{"compound": "gaseous OBr2", "system": "name: oxygen dibromide", "method": "binary-encounter-Bethe (BEB) theory on G0W0 levels//ωB97X-D3(BJ)", "remark": "not checked against measurements", "total electron-impact ionization cross section at 12 eV [Å²]": 0.369, "total electron-impact ionization cross section at 15 eV [Å²]": 1.73, "total electron-impact ionization cross section at 20 eV [Å²]": 4.03, "total electron-impact ionization cross section at 30 eV [Å²]": 7.00, "total electron-impact ionization cross section at 50 eV [Å²]": 9.32, "total electron-impact ionization cross section at 70 eV [Å²]": 9.71}
{"compound": "gaseous AsH2(OH)", "system": "name: hydroxyarsine", "method": "binary-encounter-Bethe (BEB) theory on G0W0 levels//ωB97X-D3(BJ)", "remark": "not checked against measurements", "total electron-impact ionization cross section at 12 eV [Å²]": 0.272, "total electron-impact ionization cross section at 15 eV [Å²]": 1.11, "total electron-impact ionization cross section at 20 eV [Å²]": 2.62, "total electron-impact ionization cross section at 30 eV [Å²]": 4.75, "total electron-impact ionization cross section at 50 eV [Å²]": 6.37, "total electron-impact ionization cross section at 70 eV [Å²]": 6.67}
{"compound": "gaseous ScCl2(OiPr)", "system": "name: dichloro(isopropoxo)scandium", "method": "binary-encounter-Bethe (BEB) theory on G0W0 levels//ωB97X-D3(BJ)", "remark": "not checked against measurements", "total electron-impact ionization cross section at 12 eV [Å²]": 0.309, "total electron-impact ionization cross section at 15 eV [Å²]": 2.81, "total electron-impact ionization cross section at 20 eV [Å²]": 7.60, "total electron-impact ionization cross section at 30 eV [Å²]": 14.2, "total electron-impact ionization cross section at 50 eV [Å²]": 19.5, "total electron-impact ionization cross section at 70 eV [Å²]": 20.6}
{"compound": "gaseous SiMe2Br2", "system": "name: dibromodimethylsilane", "method": "binary-encounter-Bethe (BEB) theory on G0W0 levels//ωB97X-D3(BJ)", "remark": "not checked against measurements", "total electron-impact ionization cross section at 12 eV [Å²]": 0.704, "total electron-impact ionization cross section at 15 eV [Å²]": 3.08, "total electron-impact ionization cross section at 20 eV [Å²]": 7.62, "total electron-impact ionization cross section at 30 eV [Å²]": 13.4, "total electron-impact ionization cross section at 50 eV [Å²]": 17.5, "total electron-impact ionization cross section at 70 eV [Å²]": 17.9}